First-principles data

Compound, Space group, Theory, Remark, Alloy formation enthalpy from the C2/m parent compounds KBr₂ and KI₂ [meV per atom]
ordered KI₁.₅Br₀.₅, C2/m, HSE06, doubtful: the cell and its end members may not have kept one structure, 58.94